First-principles data

AM05+U run on Co2SiO4 [Fd-3m], +3% biaxial strain in the (001) plane (remark: doubtful: the average over energy may be far from the value at the Fermi level itself, and can even change the other way) finished: mean density of states in a window of roughly ±0.4 eV centred on EF = 0.399 states/eV per atom
LDA run on pyrite-type FeTe2 [Pa-3] (remark: doubtful: the average over energy may be far from the value at the Fermi level itself, and can even change the other way) finished: mean density of states in a window of roughly ±0.4 eV centred on EF = 0.368 states/eV per atom
optB88-vdW run on Nb₂WMoSe₈ [No. 44], (010) in-plane biaxial strain of -4.5% (remark: doubtful) finished: mean density of states in a window of roughly ±0.4 eV centred on EF = 0.464 states/eV per atom
vdW-DF run on Ta₂NbC₃ [No. 190], in the Ta₂NbN₃ lattice finished: mean density of states in a window of roughly ±0.4 eV centred on EF = 0.558 states/eV per atom
r2SCAN run on W₄GaS₈ [No. 216], (001) in-plane biaxial strain of +1.5% (remark: doubtful: the average over energy may be far from the value at the Fermi level itself, and can even change the other way) finished: mean density of states in a window of roughly ±0.4 eV centred on EF = 0.371 states/eV per atom
LDA run on PtSSe [No. 2], P1̄-ordered, unlike-pair fraction 54% finished: mean density of states in a window of roughly ±0.4 eV centred on EF = 0.208 states/eV per atom
LDA run on Ru3NiPt2Al6 [Cmmm] finished: mean density of states in a window of roughly ±0.4 eV centred on EF = 0.294 states/eV per atom
PBE run on Co₃NiSi₈ [No. 166], [11̄00] axis strained uniaxially by -2% finished: mean density of states in a window of roughly ±0.4 eV centred on EF = 0.274 states/eV per atom, strain energy per atom = 3.252 meV atom⁻¹, uniaxial stress σ (positive in tension) = -3.996 GPa
LAK run on HfZrTi₂Si₈ [No. 8], (001) in-plane biaxial strain of +2.4% finished: mean density of states in a window of roughly ±0.4 eV centred on EF = 0.272 states/eV per atom
PBE run on PtGe (platinum monogermanide) [No. 198] finished: mean density of states in a window of roughly ±0.4 eV centred on EF = 0.305 states/eV per atom, highest Γ-point phonon frequency of the simulation cell = 178.1 cm^-1
AM05 run on W₂MoSe₉ [No. 164] finished: mean density of states in a window of roughly ±0.4 eV centred on EF = 0.767 states/eV per atom
PBE run on HfZrFe₂Al₂ [No. 189] finished: mean density of states in a window of roughly ±0.4 eV centred on EF = 0.839 states/eV per atom, maximum spin magnetic moment on a single atom = 0.689 μ_B
GFN1-xTB (tight binding) run on GaB₃N₂P₂ [No. 8] finished: mean density of states in a window of roughly ±0.4 eV centred on EF = 0.118 states/eV per atom
PBE run on RuMoWTiO₈ [No. 6], in the HfMoWTiO₈ lattice finished: mean density of states in a window of roughly ±0.4 eV centred on EF = 0.477 states/eV per atom
PBE run on Ta₃AlC₂ [No. 194], (0001) in-plane biaxial strain of -1% finished: mean density of states in a window of roughly ±0.4 eV centred on EF = 0.178 states/eV per atom, strain energy per atom = 4.213 meV atom⁻¹, average in-plane stress (σxx + σyy)/2 (tensile > 0) = -5.148 GPa
PBEsol run on Ba3IrMn2O9 [R3m] (remark: doubtful) finished: mean density of states in a window of roughly ±0.4 eV centred on EF = 0.304 states/eV per atom, spin polarisation of the electronic states near the Fermi level = -43.65 %
r2SCAN run on Mg3FeB8 [Cmmm], +1.5% biaxial strain in the (001) plane finished: mean density of states in a window of roughly ±0.4 eV centred on EF = 0.270 states/eV per atom, spin polarisation of the electronic states near the Fermi level = -14.62 %, maximum spin magnetic moment on a single atom = 3.016 μ_B
PBE run on Ta₃NbS₁₀ [No. 99] finished: mean density of states in a window of roughly ±0.4 eV centred on EF = 0.442 states/eV per atom
BLYP run on Si₃Sn [No. 156], external pressure of 1.5 GPa finished: mean density of states in a window of roughly ±0.4 eV centred on EF = 0.092 states/eV per atom
PBEsol run on Au₂CuIn₃ [No. 164] finished: mean density of states in a window of roughly ±0.4 eV centred on EF = 0.417 states/eV per atom
PBE run on K₃NaCu₄Mo₄N₈ [No. 119], external pressure of 3 GPa finished: mean density of states in a window of roughly ±0.4 eV centred on EF = 0.545 states/eV per atom
vdW-DF-cx run on Ru2PtNiSi8 [R3m] finished: mean density of states in a window of roughly ±0.4 eV centred on EF = 0.365 states/eV per atom
r2SCAN+rVV10 run on Ta₃Pb₃C₄Ge₂ [No. 156] (remark: doubtful) finished: mean density of states in a window of roughly ±0.4 eV centred on EF = 0.479 states/eV per atom
rSCAN run on Nb₂Ti₆Si₇Ge [No. 47], external pressure of 6 GPa finished: mean density of states in a window of roughly ±0.4 eV centred on EF = 0.535 states/eV per atom
PBE run on Mo3ReS8 [P-6m2] finished: mean density of states in a window of roughly ±0.4 eV centred on EF = 0.257 states/eV per atom
WC run on CaZrRh₆Si₄ [No. 191] (remark: doubtful) finished: mean density of states in a window of roughly ±0.4 eV centred on EF = 0.371 states/eV per atom
PBE run on Chevrel-phase Mo₆AgS₈ (remark: doubtful) finished: mean density of states in a window of roughly ±0.4 eV centred on EF = 0.538 states/eV per atom
PBE run on HfTi5N6 [P-6m2], on the lattice of HfZr5N6 finished: mean density of states in a window of roughly ±0.4 eV centred on EF = 0.483 states/eV per atom
PBEsol run on NiSb₃ [No. 204] finished: mean density of states in a window of roughly ±0.4 eV centred on EF = 0.526 states/eV per atom
PBE run on Ti₂NbVSi₈ [No. 21], applied [010]–[100] shear of +4.5% finished: mean density of states in a window of roughly ±0.4 eV centred on EF = 0.317 states/eV per atom
vdW-DF-cx run on Hf₂Zr₃Ti₃N₈ [No. 10], (001) in-plane biaxial strain of -1.5% finished: mean density of states in a window of roughly ±0.4 eV centred on EF = 0.344 states/eV per atom, strain energy per atom = 10.43 meV atom⁻¹, average in-plane stress (σxx + σyy)/2 (tensile > 0) = -10.72 GPa
PBE run on HfNb₂V₃N₆ [No. 156] finished: mean density of states in a window of roughly ±0.4 eV centred on EF = 0.392 states/eV per atom